{"compound": "germanium nitride", "space_group": "I-43d", "experiment": "Ge3N4 (rhombohedral, R-3): density = 5.25 g/cm³ (pycnometry)", "method": "GGA-PBEsol", "a-axis length [Å]": 6.812, "mass density [g/cm^3]": 5.755, "mean NN distance [Å]": 1.849, "mean nearest-neighbour (NN) distance of germanium for a coordination number of 4 [Å]": 1.849}
{"compound": "In4S3Se", "space_group": "Pm", "system": "substitutional I impurity at the S site (site 1 of 3), 1 in 12", "method": "GGA-PBEsol", "ΔE_sub [eV]": 0.74}
{"compound": "PtCoO2", "space_group": "R-3m", "system": "(11-20) surface, 8.4 Å film", "method": "r²SCAN+rVV10", "electronic DOS in a window of about ±0.2 eV centered on the Fermi energy [states/eV per atom]": 0.384}
{"compound": "N7Sc4Y3", "space_group": "C2/m", "method": "DFT-LDA", "remark": "doubtful: it includes the strain energy of another functional's geometry", "ΔHf [eV/atom]": -2.40}